Simulation summary

According to Stillinger-Weber (force field), HgCd₄SeTe₄ in R3m, No. 160 has a volume per atom of 32.6 A^3/atom.